Simulation summary

compound	symmetry	theory	calculated lowest direct bandgap [eV]	volumetric mass density [g cm⁻³]
Na2CuN	C2/c	hybrid DFT (HSE06)	1.36	3.37